First-principles data

Formula & Symmetry & Case & Method & Remark & Result \\
\hline
PbSi$_{3}$ & Fmm2 & - & GGA-PBEsol & - & density of states N(E) averaged over approximately E$_{F}$ ± 0.2 eV 0.073 states/eV per atom; shear modulus (VRH average) 29.04 GPa; isotropic Young's modulus in the Voigt–Reuss–Hill (VRH) scheme 75.19 GPa; Hill-averaged Poisson ratio 0.295; aggregate compressional wave velocity V$_{P}$ 4.590 km s⁻¹; isotropic aggregate V$_{S}$ 2.477 km s⁻¹ \\
MnBi$_{2}$ & Pnnm & - & optB86b-vdW & not the ground state & density of states N(E) averaged over approximately E$_{F}$ ± 0.2 eV 0.903 states/eV per atom; spin polarization near the Fermi level -43.75 %; highest spin moment of any atom 2.853 Bohr magnetons \\
hexagonal PtSn & - & ε$_{biax}$ = +1.6% in the (11-20) plane & HSEsol+SOC & - & density of states N(E) averaged over approximately E$_{F}$ ± 0.2 eV 0.299 states/eV per atom; mean Fermi velocity ⟨v$_{F}$⟩ 12.03 10⁵ m/s; strain energy per atom 6.639 meV/atom; average in-plane normal stress (+ tensile, − compressive) 3.207 GPa \\
LuGeTe & P4/nmm & - & DFT-LDA & - & density of states N(E) averaged over approximately E$_{F}$ ± 0.2 eV 0.473 states/eV per atom \\
Mg4PtCu & I422 & - & DFT-LDA & doubtful & density of states N(E) averaged over approximately E$_{F}$ ± 0.2 eV 0.426 states/eV per atom \\
La$_{2}$AuAg$_{3}$ & Pmm2 & under an applied pressure of 3 GPa & HSE & - & density of states N(E) averaged over approximately E$_{F}$ ± 0.2 eV 0.648 states/eV per atom \\
Cu$_{3}$Ti & Fm-3m & - & r2SCAN-L & - & density of states N(E) averaged over approximately E$_{F}$ ± 0.2 eV 0.782 states/eV per atom; mean Fermi velocity ⟨v$_{F}$⟩ 3.248 10⁵ m/s \\
TaRh2B4 & Immm & -1.5% uniaxial strain along [001] & HISS & - & density of states N(E) averaged over approximately E$_{F}$ ± 0.2 eV 0.162 states/eV per atom; strain energy per atom 3.616 meV/atom; uniaxial stress (+ tensile, − compressive) -8.332 GPa \\
CSi$_{4}$ & Imm2 & - & GGA-PBEsol & - & density of states N(E) averaged over approximately E$_{F}$ ± 0.2 eV 0.069 states/eV per atom \\
HfIr7 & Fm-3m & - & rev-vdW-DF2 & - & density of states N(E) averaged over approximately E$_{F}$ ± 0.2 eV 0.736 states/eV per atom \\
Pb$_{2}$ZrTaO$_{6}$ & R3m & - & GGA-PBEsol & - & density of states N(E) averaged over approximately E$_{F}$ ± 0.2 eV 0.428 states/eV per atom \\
W$_{3}$VC$_{2}$N$_{2}$ & R-3m & - & HISS & - & density of states N(E) averaged over approximately E$_{F}$ ± 0.2 eV 0.494 states/eV per atom \\
RhCo$_{4}$ & R-3m & - & HSE & - & density of states N(E) averaged over approximately E$_{F}$ ± 0.2 eV 0.393 states/eV per atom; spin polarization near the Fermi level -39.00 %; highest spin moment of any atom 2.174 Bohr magnetons \\
HfIrRhNi & Pmmm & - & PBEsol+SOC & - & density of states N(E) averaged over approximately E$_{F}$ ± 0.2 eV 0.895 states/eV per atom \\
Mg$_{3}$Au$_{2}$Ag & P4/mmm & in the Mg$_{3}$Ir$_{2}$Ag lattice & BEEF-vdW & - & density of states N(E) averaged over approximately E$_{F}$ ± 0.2 eV 0.264 states/eV per atom \\
Hf$_{2}$NbTe$_{2}$ & I4/mmm & - & optB88-vdW & - & density of states N(E) averaged over approximately E$_{F}$ ± 0.2 eV 0.521 states/eV per atom \\